| formula | symmetry | case | experimental value | method | remark | result |
|---|---|---|---|---|---|---|
| TiZrPt2S8 | - | isolated sheet | - | LAK | - | electron affinity χ 5.38 eV |
| Co4ScLiSe8 | F-43m | - | - | r²SCAN | - | V/N 19.5 Å^3/atom |
| Si2GeSn | Cm | -3.6% uniaxial strain along [100] | - | GGA-PBE | - | electronic DOS in a window of about ±0.4 eV centered on the Fermi energy 0.120 states/eV per atom; strain-induced change in total energy 11.49 meV per atom; stress along the uniaxial loading direction (positive for tension) -4.061 GPa |
| Ga2Tl2SeTe3 | Cmmm | - | - | revPBE | doubtful: it includes the strain energy of another functional's geometry | ΔE relative to the Fmm2 configuration -0.234 meV per atom |
| ReRhPdSn | F-43m | at 15 GPa | - | GGA-PBEsol | - | electronic DOS in a window of about ±0.2 eV centered on the Fermi energy 1.054 states/eV per atom; Fermi-surface average of v_F 2.632 10⁵ m/s |
| Sn2S3Se | Cm | -0.75% biaxial strain in the (100) plane | - | HSE06@PBE | - | calculated VBM–CBM gap 1.66 eV |
| Al2InScO6 | Cm | - | - | GGA-PBEsol | - | electron effective mass m* 0.38 m₀ |
| Ge2Sb2STe4 | Cm | - | - | r²SCAN | - | calculated minimum direct band gap 0.484 eV |
| RhRu3N | Pm-3m | - | - | GGA-PBE | - | V/N 12.8 Å^3/atom |
| ReTiSe3Te | P3m1 | 6 GPa | - | r²SCAN+D3(BJ) | - | a-axis length 3.412 angstrom; c-axis length 12.15 angstrom; calculated density 8.115 g/cm^3; nearest-neighbor distance averaged over all atoms 2.534 angstrom |
| Si2CGe | R3m | +1.5% biaxial strain parallel to (0001) | - | PET-OMat-S (machine-learned potential) | - | V/N 16.4 Å^3/atom |
| Hg4S3Te | P-4m2 | atomic ordering with Pmm2 symmetry | - | SevenNet-l3i5 (machine-learned potential) | - | ΔE relative to the P-4m2 configuration 0.000 meV per atom |
| Ir4InLiO8 | F-43m | - | - | GGA-PBE | - | a-axis length 8.885 angstrom; calculated density 9.646 g/cm^3; nearest-neighbor distance averaged over all atoms 2.092 angstrom |
| Ga2Te2S | - | isolated sheet | - | r²SCAN | - | electronic DOS in a window of about ±0.2 eV centered on the Fermi energy 0.350 states/eV per atom |
| Ga2Sr3O5Cl2 | I4/mmm | - | - | PBE+D3(BJ) | - | ΔE_f -2.49 eV atom⁻¹ |
| 2H-silicon | - | +0.5% biaxial strain parallel to (10-10) | unstrained Si (diamond, Fd-3m): hole mass = 0.5 m_e (298 K) | SCC-DFTB (tight binding) | - | directionally averaged hole effective mass (harmonic mean) 0.202 m₀; strain-induced change in total energy 0.674 meV per atom; direction-averaged in-plane stress σ_ip (positive for tension) 1.054 GPa |
| A-gadolinium(III) oxide | - | +1% biaxial strain parallel to (0001) | - | rigid-ion Morse (force field) | - | strain-induced change in total energy 1.723 meV per atom; direction-averaged in-plane stress σ_ip (positive for tension) 1.842 GPa |
| Al3MgB8 | Pmmm | +3.6% biaxial strain parallel to (001) | - | r²SCAN | - | electronic DOS in a window of about ±0.4 eV centered on the Fermi energy 0.113 states/eV per atom; strain-induced change in total energy 32.01 meV per atom; direction-averaged in-plane stress σ_ip (positive for tension) 14.94 GPa |
| MnCrY2O6 | P-6m2 | ε_biax = +2.4% in the (10-10) plane, all other strains zero | - | GGA-PBE | - | magnetic moment per atom 0.70 μ_B/atom |
| MgCd2ZnO4 | Pm | - | - | r²SCAN | - | electron effective mass m* 0.19 m₀ |
| Ti2ZrPb3O9 | P4mm | ε_biax = +2% in the (001) plane, all other strains zero | - | HSE | - | calculated minimum direct band gap 3.358 eV |
| rubidium graphite | P6/mmm | uniaxially strained by +2% along [0001] | - | SevenNet-l3i5 (machine-learned potential) | - | strain-induced change in total energy 0.520 meV per atom; stress along the uniaxial loading direction (positive for tension) 0.562 GPa |
| AlCu3 | Pmmn | - | - | LDA | doubtful: it includes the strain energy of another functional's geometry | total-energy difference E − E_Pmmm -57.65 meV per atom |
| MoReS4 | C2/m | +2% uniaxial strain along [001] | - | LDA | - | electronic DOS in a window of about ±0.4 eV centered on the Fermi energy 0.422 states/eV per atom |
| Sn2GeSi | Pm | uniaxially strained by -2% along [001] | - | r²SCAN | - | V/N 27.6 Å^3/atom |
| AlGaIn4P6 | Cm | uniaxially strained by -3% along [100] | - | GGA-PBE | doubtful: the cell isn't fully relaxed | electron effective mass m* 0.08 m₀ |
| NbTaLi2O6 | R-3 | - | - | r²SCAN | - | electron effective mass m* 0.63 m₀ |
| O3I | - | isolated sheet | - | GGA-PBEsol | - | electron affinity χ 6.22 eV |
| InZnCuSb2 | Pmmm | - | - | GGA-PBE | - | V/N 23.7 Å^3/atom |
| Ga2InNAs2 | P3m1 | - | - | r²SCAN | - | lowest optical phonon frequency at Γ (imaginary shown as negative) 45.21 cm⁻¹ |
| PbMnS2 | C2/m | - | - | PET-OMat-S (machine-learned potential) | - | ΔE_f -0.49 eV atom⁻¹ |
| Ir2TiHfSi4 | Pm | +2% biaxial strain parallel to (001) | - | PET-MAD-S 1.6 (machine-learned potential) | - | V/N 15.2 Å^3/atom |